DFT results

- Fr2AsOCl3F2 in Cm: HSE06 (remark: doubtful: it includes the strain energy of another functional's geometry) energy relative to the composition-weighted average of Fr2AsOF5 and Fr2AsOCl5 in their I4mm forms 10.55 meV/atom
- tetragonal As1 Cl1 F4 Fr2 O1 in I4mm, no. 107: PBEsol (remark: doubtful: the cell and its end members may not have kept one structure) energy relative to the composition-weighted average of Fr2AsOF5 and Fr2AsOCl5 in their I4mm forms 25.76 meV/atom